Simulation summary

DFT-PBEsol predicts that diffusion of the pair of substitutional Cl and a vacancy on Ir sites along the Σ5 (310)[001] symmetric tilt grain boundary in CsCl-type IrAl (remark: not checked against measurements) has a ΔE<sub>seg</sub> (reference: same defect in bulk IrAl, negative = segregation favored) of -1.29 eV.